Computed values

crystal; system; method; energy of the S = 0 state relative to the S = 1 state [kJ/mol]
gaseous Ni(C8H17N4)2 (C8H17N4 has SMILES CN(C)N=CC=N[N-]C(C)(C)C); from the crystal with space group P-1, 2 formula units per primitive cell; r2SCAN on an unrelaxed geometry taken from a crystal; 88
gaseous Ni(C13H14) (C13H14 has SMILES c1c[cH-]c(CCCc2ccc[cH-]2)c1); from the crystal with space group P21/c, 4 formula units per primitive cell; r2SCAN on an unrelaxed geometry taken from a crystal; 91